Crystal & Case & Functional & Remark & Result \\
\hline
near-interfacial V_O defect with one S atom added, a-Al$_{2}$O$_{3}$ on a-InGaZnO$_{4}$ & distance from interface 2 into the amorphous Al$_{2}$O$_{3}$: 0.4 Å & HISS & one site in one model; includes a wider rearrangement of the stack; an unsure charge correction; a lower structure may be missing; its depth differs with its charge; not checked against measurements & passivation reaction energy (negative if exothermic) exchanging atoms with orthorhombic S8 (Fermi level at mid-gap of amorphous InGaZnO4) -0.10 eV; H$_{2}$S passivation energy with H$_{2}$ as by-product, negative when exothermic, Fermi level mid-gap in amorphous InGaZnO$_{4}$ 0.39 eV \\
near-interfacial V_O defect with one S atom added, a-HfO$_{2}$ on a-In$_{3}$GaZn$_{2}$O$_{8}$ & distance from interface 1 into the amorphous HfO$_{2}$: 0.1 Å & HSE & one site in one model; a lower structure may be missing; includes a wider rearrangement of the stack; not checked against measurements & passivation reaction energy (negative if exothermic) exchanging atoms with orthorhombic S8 (Fermi level at mid-gap of amorphous In3GaZn2O8) 0.92 eV; H$_{2}$S passivation energy with H$_{2}$ as by-product, negative when exothermic, Fermi level mid-gap in amorphous In$_{3}$GaZn$_{2}$O$_{8}$ 1.34 eV \\
near-interfacial V_O defect with one S atom added, a-HfO$_{2}$ on a-InGa$_{3}$Zn$_{2}$O$_{8}$ & distance from interface 1 into the amorphous InGa$_{3}$Zn$_{2}$O$_{8}$: 0.7 Å & HISS & one site in one model; a nearby site is lower; a lower state of another sort isn't counted; a lower structure may be missing; includes a wider rearrangement of the stack; not checked against measurements & passivation reaction energy (negative if exothermic) exchanging atoms with orthorhombic S8 (Fermi level at mid-gap of amorphous InGa3Zn2O8) -2.08 eV; H$_{2}$S passivation energy with H$_{2}$ as by-product, negative when exothermic, Fermi level mid-gap in amorphous InGa$_{3}$Zn$_{2}$O$_{8}$ -1.58 eV \\
near-interfacial V_O defect with one S atom added, a-HfO$_{2}$ on a-In$_{2}$O$_{3}$ & distance from interface 1 into the amorphous HfO$_{2}$: 1.0 Å & HISS & one site in one model; a lower structure may be missing; not checked against measurements & passivation reaction energy (negative if exothermic) exchanging atoms with orthorhombic S8 (Fermi level at mid-gap of amorphous In2O3) -0.31 eV; H$_{2}$S passivation energy with H$_{2}$ as by-product, negative when exothermic, Fermi level mid-gap in amorphous In$_{2}$O$_{3}$ 0.18 eV \\